Q: What does hybrid DFT (HSE06) give for VPd₂Pt in No. 123 ((100) plane strained biaxially by -0.8%)?
A: The magnetic moment is 0.36 Bohr magnetons per atom.

Task: estimate the TASK result for RhCo₃Pt₂ in No. 10.
Answer: magnetic moment 1.35 Bohr magnetons per atom

Task: estimate the DFT-PBEsol result for TiAu₂ in No. 139 (+2.4% uniaxial deformation along [100]).
Answer: magnetic moment 0.10 Bohr magnetons per atom

Q: What does HISS give for DyV₂O₆ in No. 162?
A: The magnetic moment is 0.44 Bohr magnetons per atom.